RPBE//r2SCAN+rVV10 predicts that the reaction Hf(hfac)3* + F* + Hhfac(g) → Hf(hfac)4* + HF(g) at a top Hf atom (originally bonded to 6 F; already out on the surface, 6.3 Å from its lattice site) on surface-fluorinated monoclinic HfO2(-111) (F coverage: 18.3 atoms/nm²) (1.31 nm² supercell with the surface rebuilt) (remark: not checked against measurements; crowded by its periodic images; the surface has many rebuilt forms, and lower ones may exist; the surface is metastable, as it has a lower form) has a reaction energy of ligand uptake of 1.35 eV.